v2-sregTM predicts that an In-for-Sb substitution (InSb) (8-fold site) in cerium titanium antimonide Ce3TiSb5 in P63/mcm (1 in 20) has a DOS within ~0.4 eV of EF of 1.140 states/eV per atom, a spin polarization around the Fermi energy of 56.82 %, a net spin magnetic moment per cell of 9.96 μ_B and a maximum local spin moment of 0.804 μ_B.

GGA-PBEsol gives the Zn-In-Ga compound ZnInGa in C2/m a min. internuclear distance of 2.534 Å.

MACE-MPA-0 (machine-learned potential) gives P substituting for As in Pd7InSb2As2 in C2/m (1 in 8) an energy of substitution of -0.3 eV.

GGA-PBEsol predicts that a (001)-oriented surface of manganese cobalt silicide Mn3CoSi in P213 (9.0 Å film) (remark: doubtful) has a maximum local spin moment of 3.276 μ_B.